* Li2Ti3O6 in Fddd: PBEsol density 4.18 g/cm³, energy above competing phases 26 meV/atom, states at Fermi level 0.42 per eV per atom
* Cu2CdGeTe2S2 in Pmn21: r2SCAN density 5.49 g/cm³, energy above competing phases 47 meV/atom, cohesive energy 3.23 eV/atom